Simulation summary

Crystal & Space group & Case & Method & Remark & Isotropic ¹⁷O hyperfine coupling a [MHz] & Axial ¹⁷O hyperfine coupling b (A∥ = a + 2b) [MHz] & Quadrupole coupling eQVzz/h of ¹⁷O [MHz] & Net spin on the atom (in its Voronoi cell) [electrons] \\
\hline
quartz (SiO2) & P3_221, trigonal & silicon self-interstitial (Si_i), charge +1, spin 1/2, about C1 symmetry, nucleus: O with 2 Si at 1.61 to 1.63 Å, part of the defect, 5.36 Å from the atom with the most spin & DD-PBE0 on HSE06 geometries & the state is in doubt & -0.14 & -0.10 & -4.83 & 0.000 \\